According to MACE-MPA-0 (machine-learned potential), monoclinic YSc3In2P5N [No. 12] (remark: doubtful: the cell and its end members may not have kept one structure) has an YSc3In2N6–YSc3In2P6 mixing energy (C2/m endmembers as reference) of 103.9 meV atom⁻¹. According to LAK, YSc3In2P3N3 [C2/m] (remark: doubtful: it includes the strain energy of another functional's geometry) has an YSc3In2N6–YSc3In2P6 mixing energy (C2/m endmembers as reference) of 206.9 meV atom⁻¹.